Q: What does r²SCAN + SOC give for monoclinic rubidium niobium chloride RbNbCl6 in C2/c?
A: The valence-band spin splitting Δv is 0.00 meV, the spin-splitting coefficient αVB is 0.00 eV Å, the spin-splitting energy ΔE (CB) is 0.00 meV and the spin-splitting coefficient α for conduction electrons is 0.00 eV Å.

Q: What does DFT (r2SCAN) give for orthorhombic vanadium cobalt silicide V2CoSi in Ama2?
A: The mean atomic volume is 12 Å3/atom.

Q: What does hybrid DFT (HSE06) give for Y2Cu2O5 in Pnma?
A: The calculated minimum direct energy gap is 2.49 eV.

Q: What does DFT (r2SCAN) give for orthorhombic NiRu2Pt intermetallic in Pmma?
A: The mean atoms-in-molecules (AIM) charge on Ni is 0.26 e, the mean atoms-in-molecules (AIM) charge on Ru is 0.13 e and the mean atoms-in-molecules (AIM) charge on Pt is -0.51 e.

Q: What does hybrid DFT (HSE06) give for orthorhombic potassium mercury indium selenide KHg2InSe4 in I222?
A: The calculated VBM–CBM gap is 2.1 eV.

Task: estimate the hybrid DFT (HSE06) result for trigonal thallium silver rhodium fluoride TlAgRhF6 in P312.
Answer: largest magnitude of the magnetisation integrated over one Rh-centred atomic sphere 0.60 μ_B

Q: What does r²SCAN+rVV10 give for Ba2AuP3 in P21/c?
A: The first-order pressure coefficient of the electronic gap is -33.0 meV/GPa, the calculated bandgap volume deformation potential αV is 1.82 eV, the calculated direct-gap volume deformation potential aV is 0.15 eV and the bulk modulus (K) is 55.2 GPa.

Task: estimate the DFT (r2SCAN) result for hexagonal Zr3Rh2PtZn3 intermetallic in P-62m.
Answer: EFG tensor eigenvalue Vzz for Zn 1.24 ×10²¹ V/m², EFG asymmetry parameter η at the Zn site 0.28, magnitude of the Zn quadrupole coupling constant 3.67 MHz and maximum zinc nuclear quadrupole resonance (NQR) frequency 1.08 MHz

Task: estimate the DFT (r2SCAN) result for rhombohedral cesium rhenium fluoride CsReF6 in R-3.
Answer: Nv at 300 K 3.1e+21 per cm³ and energy offset ΔE to the next same-spin valence band 0.00 eV

Q: What does hybrid DFT (HSE06) give for monoclinic MnCl6F2 in C2/m?
A: The calculated energy gap for one spin direction is 3.25 eV.

Q: What does DFT (r2SCAN) give for MoCr4Pt in F-43m?
A: The NN Cr–Cr separation is 2.35 Å, the shortest Mo–Cr distance is 2.79 Å and the shortest Cr–Pt distance is 2.80 Å.

Task: estimate the r²SCAN+rVV10 result for trigonal Cs2PoO3 in P321.
Answer: mean atomic volume 26 Å3/atom

Q: What does DFT (r2SCAN) give for tetragonal palladium gold antimonide PdAuSb in I4mm?
A: The Pd-4d N(EF) per eV per Pd atom is 0.22, the Au-5d N(EF) per eV per Au atom is 0.078, the Sb-5s N(EF) per eV per Sb atom is 0.053 and the Sb-5p N(EF) per eV per Sb atom is 0.46.

Task: estimate the r²SCAN+U result for K3Mg2CoF9 in P-3m1.
Answer: Nv at 300 K 2e+21 per cm³, energy offset ΔE to the next same-spin valence band 0.00 eV and ΔE to VB top of opposite spin 0.96 eV

Q: What does DFT (r2SCAN) give for hexagonal strontium tin germanide SrSnGe in P63/mmc?
A: The density of states at the Fermi level is 0.13 per eV per atom.

Q: What does r²SCAN+rVV10 shifted to the HSE06 gap give for C34H22N4O8 in P-1?
A: The direct absorption edge (α = 1 μm⁻¹) is 3.99 eV, the calculated absorption onset relative to the band gap is 0.54 eV, the direct absorption edge (α = 10 μm⁻¹) is 4.13 eV, the absorption coefficient at 589 nm from direct transitions is 0.00 per μm and the η_max of an ideal 0.5 μm thick solar cell (direct transitions only) is 0.2 %.

Task: estimate the r²SCAN+U result for triclinic hafnium molybdenum oxide Hf2MoO6 in P-1.
Answer: magnitude of the Mo quadrupole coupling constant 4.29 MHz and maximum molybdenum nuclear quadrupole resonance (NQR) frequency 1.15 MHz

Q: What does DFT (r2SCAN) give for monoclinic palladium copper antimonide PdCuSb4 in P21/c?
A: The average Bader volume per Pd atom is 19.7 Å³, the average Bader volume per Cu atom is 14.9 Å³ and the average Bader volume per Sb atom is 25.5 Å³.

Task: estimate the DFT (r2SCAN) result for Nb3Fe7CoAl in P3m1.
Answer: maximum ρλ over the transport axes 34.2 ×10⁻¹⁶ Ω m² and spin polarization of the current -9 %

Q: What does r²SCAN+rVV10 shifted to the HSE06 gap give for triclinic Cu(C2SO4F3)2·4H2O in P-1?
A: The long-wavelength index of refraction is 1.51, the electronic part of the relative permittivity (εel) is 2.28, the optical constant n at 589 nm is 1.52, the Δn (long-wavelength limit) is 0.130, the birefringence (λ = 589 nm) is 0.135 and the Vd is 77.

Task: estimate the r²SCAN+rVV10 result for triclinic C13H21ClO4 in P-1.
Answer: calculated VBM–CBM gap 4.2 eV

Q: What does DFT (r2SCAN) give for Au4In3Ga in P2/c?
A: The density of states at the Fermi level is 0.31 per eV per atom.

Task: estimate the DFT (r2SCAN) result for tetragonal Mg2NiAg intermetallic in P4/mmm.
Answer: mean atomic volume 16 Å3/atom

Task: estimate the r²SCAN+rVV10 result for monoclinic C17H12O5 in P21.
Answer: density-of-states mass of conduction electrons 11 m0, conduction band effective density of states Nc at 300 K 9e+20 per cm³, CB1–CB2 separation 0.00 eV, hole eff. mass 11 m0, DOS effective mass m*_DOS (holes) 10 m0 and Nv at 300 K 8.1e+20 per cm³